Simulation summary

We ran HSEsol on a two-dimensional crystal of Ca2MnI6 and found that its ionization potential (IP) is 7.11 eV. We ran DFT (LDA) on the monoclinic ordered Mg0.25Cd0.25Zn0.5Se(010) surface (#8) (4.1 Å thick layer) and found that its ionization potential (IP) is 6.06 eV. When a two-dimensional crystal of monoclinic ordered InGaSe2.5Te0.5 (#8) (1 layer thick) is calculated with HISS (remark: doubtful), the ionization potential (IP) is 6.44 eV. We ran optPBE-vdW on the rhombohedral AuGaS2(11-20) surface (#166) (5.4 Å thick layer) (remark: doubtful: the cell's symmetry or starting geometry may have kept it from a lower structure) and found that its ionization potential (IP) is 6.11 eV. We ran DFT (LDA) on the monoclinic SnGe4C(010) surface (#8) (3.8 Å thick layer) and found that its ionization potential (IP) is 4.79 eV. We ran WC on a (010)-oriented surface of monoclinic calcium dioxide (CaO2) (#15) (7.1 Å thick layer) and found that its ionization potential (IP) is 3.98 eV. When a two-dimensional crystal of rhombohedral HfSn2Se6 (#148) (2-layer) is calculated with DFT (r2SCAN), the ionization potential (IP) is 6.42 eV. We ran optPBE-vdW on a two-dimensional crystal of ordered Sn0.75Ge0.25SSe and found that its ionization potential (IP) is 6.15 eV.